Simulation summary

| Compound | Space group | System | experiment | Functional | Result |
|---|---|---|---|---|---|
| TiTaS | Pmmn | - | - | r²SCAN | calculated density 9.04 g/cm^3; cohesive energy E_c 6.20 eV atom⁻¹; electronic density of states at the Fermi level N(E_F) 0.585 per eV per atom |
| Pt | P6_3/mmc | - | Pt (Fm-3m): density = 21.45 g/cm³ (pure) | LDA | calculated density 21.89 g/cm^3; signed distance to the hull of all other phases (positive above) 33 meV atom⁻¹; electronic density of states at the Fermi level N(E_F) 1.83 per eV per atom |
| Ca2N | Pa-3 | - | - | r2SCAN+rVV10 | calculated density 2.76 g/cm^3; cohesive energy E_c 3.66 eV atom⁻¹ |
| ScInN2 | I4_1/amd | - | - | r²SCAN | calculated density 6.48 g/cm^3; cohesive energy E_c 5.01 eV atom⁻¹ |
| YSnF7 | P2_1 | - | - | rev-vdW-DF2 | calculated density 4.22 g/cm^3; signed distance to the hull of all other phases (positive above) 8 meV atom⁻¹ |
| PbSn3O8 | P2 | - | - | r²SCAN | calculated density 7.75 g/cm^3; cohesive energy E_c 4.52 eV atom⁻¹ |
| Li2SrSiSe4 | I-42m | - | - | r²SCAN | calculated density 3.90 g/cm^3; signed distance to the hull of all other phases (positive above) -22 meV atom⁻¹; cohesive energy E_c 3.86 eV atom⁻¹ |
| CsCl-type TmIr | - | - | - | r²SCAN | calculated density 15.87 g/cm^3; signed distance to the hull of all other phases (positive above) -42 meV atom⁻¹; electronic density of states at the Fermi level N(E_F) 0.25 per eV per atom |
| MoCoNi2 | Pmmn | - | - | r²SCAN | calculated density 9.74 g/cm^3; signed distance to the hull of all other phases (positive above) 35 meV atom⁻¹; cohesive energy E_c 4.92 eV atom⁻¹; electronic density of states at the Fermi level N(E_F) 0.75 per eV per atom |
| FeNiB | P4/mbm | - | - | r²SCAN | calculated density 7.83 g/cm^3; cohesive energy E_c 5.37 eV atom⁻¹; electronic density of states at the Fermi level N(E_F) 0.685 per eV per atom |
| ZrMo7N8 | P3m1 | - | - | r²SCAN | calculated density 8.81 g/cm^3; signed distance to the hull of all other phases (positive above) 96 meV atom⁻¹; cohesive energy E_c 5.85 eV atom⁻¹; electronic density of states at the Fermi level N(E_F) 0.51 per eV per atom |
| TlY(C2O4)2·4H2O | I4_1/a | - | - | r²SCAN | calculated density 3.00 g/cm^3; signed distance to the hull of all other phases (positive above) 35 meV atom⁻¹; cohesive energy E_c 4.85 eV atom⁻¹ |
| CaPbFeGaO5 | P2_12_12_1 | - | - | r2SCAN+U | calculated density 6.34 g/cm^3; signed distance to the hull of all other phases (positive above) 47 meV atom⁻¹ |
| PdGaF7 | P2_1/c | - | - | r2SCAN+rVV10 | calculated density 4.91 g/cm^3; signed distance to the hull of all other phases (positive above) 26 meV atom⁻¹; cohesive energy E_c 3.58 eV atom⁻¹ |
| Hf4Ti3In2PbB6N2 | R-3m | - | - | r²SCAN | calculated density 9.54 g/cm^3; signed distance to the hull of all other phases (positive above) 50 meV atom⁻¹; cohesive energy E_c 6.23 eV atom⁻¹; electronic density of states at the Fermi level N(E_F) 0.34 per eV per atom |
| (H2S)(As4S4) | P-1 | no spin | - | r2SCAN+rVV10 | calculated density 3.06 g/cm^3; cohesive energy E_c 3.09 eV atom⁻¹ |